MgHg2STe2 (Cm, no. 8), selenium atom occupying a tellurium lattice site (Se_Te) (next to 3 Hg and 1 Mg), 1 out of 12; PBEsol; substitution energy E_sub -0.27 eV
AgBi2O3F(010) surface (P2_1/m, no. 11), 7.1 Å thick layer; PBEsol; electron affinity χ 2.93 eV
BaGeAs2 (I-42d, no. 122); MACE-MPA-0 (machine-learned potential); formation energy -0.57 eV atom⁻¹
Hf2Ta3Nb3C8 (C2/m, no. 12); optB86b-vdW (remark: doubtful: it includes the strain energy of another functional's geometry); formation energy -0.80 eV atom⁻¹
MgHfTi2O7 (C2); WC; computed widest gap in the density of states around EF 3.856 eV; computed energy separation between the highest filled and lowest empty states 3.856 eV
B-Nb2O5 (C2/c, no. 15), vanadium atom occupying a niobium lattice site, 1 out of 8; optB86b-vdW (remark: doubtful: it includes the strain energy of another functional's geometry); substitution energy E_sub 1.76 eV
Sr2Ni6Sn (C2/m); PET-OMat-S (machine-learned potential); formation energy -0.03 eV atom⁻¹
B8P6SbAs (Amm2, no. 38); GFN1-xTB (tight binding); orientationally averaged effective hole mass (harmonic average) 0.220 m0; Hill shear modulus 124.8 GPa; aggregate Young's modulus Y (VRH) 294.6 GPa; highest Gamma-point phonon wavenumber of the calculated cell 776.8 cm⁻¹; B4P3As–B4P3Sb mixing energy (I-42m endmembers as reference) 4.384 meV atom⁻¹; Hill-averaged Poisson ratio 0.181